Calculated properties

Within rev-vdW-DF2, the band of the bend of GeH bonded to three Si (2 modes per cell) at the reacting site after the step SiH4(g) → SiH3* + H* (at neighbouring atoms of two dimers in one row (bare Ge and bare Ge)) on clean Si(001)-(2×1) surface (lateral cell size 2.4 nm²) (remark: the product may have lower forms) is found to have a harmonic wavenumber (intensity-weighted mean) of 544 cm-1.